DFT results

compound & space group & method & formation energy [eV/atom] \\
\hline
Rh2AgIn3 & P4/mmm, tetragonal & DFT-LDA & -0.26 \\